Calculated properties

When the tungsten hafnium sulfide WHfS4 (C2/m) is calculated with r2SCAN+rVV10, the enthalpy of formation is -1.18 eV atom⁻¹.
When SnGe (Pmma) is calculated with HSE06 hybrid DFT (remark: doubtful: it includes the strain energy of another functional's geometry), the enthalpy of formation is 0.07 eV atom⁻¹.
We ran PET-MAD-S 1.6 (machine-learned potential) on AgHg2InSe2S2 (Fmm2) and found that its enthalpy of formation is -0.40 eV atom⁻¹.
When In2Ga3P2Sb3 (Cm) is calculated with PET-OMat-S+D3(BJ) (machine-learned potential), the enthalpy of formation is -0.12 eV atom⁻¹.
When intermetallic BaPtGaSn2 (I4mm) is calculated with vdW-DF (remark: doubtful: it includes the strain energy of another functional's geometry), the enthalpy of formation is -0.64 eV atom⁻¹.
We ran r2SCAN meta-GGA on Ti4Co4Cu4Ga2AlIn (I-42m) and found that its enthalpy of formation is -0.28 eV atom⁻¹.
We ran DFT (PBEsol) on Sn6SiO8 (F-43m) and found that its enthalpy of formation is -1.64 eV atom⁻¹.
When MgScCu2Ga2 (P-3m1) is calculated with r2SCAN+D3(BJ), the enthalpy of formation is -0.40 eV atom⁻¹.
We ran PET-OMat-S (machine-learned potential) on intermetallic Ni2Cu4Al (R3m) and found that its enthalpy of formation is -0.04 eV atom⁻¹.
When HfZrTiTe3Se3 (Cm) is calculated with optPBE-vdW (remark: doubtful: it includes the strain energy of another functional's geometry), the enthalpy of formation is -1.05 eV atom⁻¹.
When intermetallic Hf2Zn (I4/mmm) is calculated with r2SCAN+SOC (remark: doubtful: it includes the strain energy of another functional's geometry), the enthalpy of formation is -0.20 eV atom⁻¹.
We ran r2SCAN meta-GGA on intermetallic Cu2Ni5 (C2/m) and found that its enthalpy of formation is 0.04 eV atom⁻¹.
When intermetallic AuCu4 (I4/mmm) is calculated with PET-MAD-S 1.6 (machine-learned potential), the enthalpy of formation is 0.01 eV atom⁻¹.
We ran HSE06 hybrid DFT on BaAl2Sn2 (P4/nmm) (remark: doubtful: it includes the strain energy of another functional's geometry) and found that its enthalpy of formation is -0.34 eV atom⁻¹.
We ran TM on BaSrSn2Zn2Sb4 (Cm) (remark: doubtful: it includes the strain energy of another functional's geometry) and found that its enthalpy of formation is -0.43 eV atom⁻¹.
We ran DFT (PBEsol) on Mg2Cd3S2Se3 (Cm) and found that its enthalpy of formation is -0.88 eV atom⁻¹.
When intermetallic Mg3Pd (P63/mmc) is calculated with r2SCAN+SOC (remark: doubtful: it includes the strain energy of another functional's geometry), the enthalpy of formation is -0.39 eV atom⁻¹.
When the gold zinc silver antimonide Au10ZnAgSb2 (I4/mmm) is calculated with r2SCAN meta-GGA, the enthalpy of formation is 0.01 eV atom⁻¹.
We ran r2SCAN meta-GGA on the hafnium tin sulfide HfSnS2 (R-3m) and found that its enthalpy of formation is -1.23 eV atom⁻¹.
When Au4Cu2Zn3 (C2/m) is calculated with HSE06 hybrid DFT (remark: doubtful: it includes the strain energy of another functional's geometry), the enthalpy of formation is -0.18 eV atom⁻¹.
When a two-dimensional crystal of 1T-HfS2 (P-3m1) (1-layer) is calculated with PET-OMAD-S+D3(BJ) (machine-learned potential), the enthalpy of formation is -1.57 eV atom⁻¹.
We ran r2SCAN meta-GGA on intermetallic TiAuCuIn (F-43m) and found that its enthalpy of formation is -0.23 eV atom⁻¹.
We ran r2SCAN meta-GGA on the niobium tungsten molybdenum carbide Nb2W2Mo3C7 (P3m1) and found that its enthalpy of formation is -0.23 eV atom⁻¹.
We ran rev-vdW-DF2 on a two-dimensional crystal of W2ReS5Se (Cm) (1-layer) and found that its enthalpy of formation is -0.64 eV atom⁻¹.
When intermetallic BaMgBi2 (P4/nmm) is calculated with MACE-MPA-0 (machine-learned potential), the enthalpy of formation is -0.65 eV atom⁻¹.
We ran DFT (PBEsol) on intermetallic MnCo3Al4 (P4/mmm) and found that its enthalpy of formation is -0.52 eV atom⁻¹.
We ran DFT-LDA on SnGe5Se3S3 (Cm) (remark: doubtful: it includes the strain energy of another functional's geometry) and found that its enthalpy of formation is -0.37 eV atom⁻¹.
We ran HSE06+D3(BJ) on ordered W0.4Mo0.6Se2 (Cm) (remark: doubtful: it includes the strain energy of another functional's geometry) and found that its enthalpy of formation is -0.69 eV atom⁻¹.
When the cobalt lithium zinc germanide Co8LiZn3Ge4 (I4/mmm) is calculated with DFT (PBEsol), the enthalpy of formation is -0.16 eV atom⁻¹.
We ran vdW-DF3-opt1 on intermetallic NbPd7 (I4/mmm) (remark: doubtful: it includes the strain energy of another functional's geometry) and found that its enthalpy of formation is -0.30 eV atom⁻¹.
When Zr8Ga4B3C (R-3m) is calculated with DFT (PBEsol), the enthalpy of formation is -0.58 eV atom⁻¹.
We ran rVV10 on FeNb2Te5S (Cm) and found that its enthalpy of formation is -0.31 eV atom⁻¹.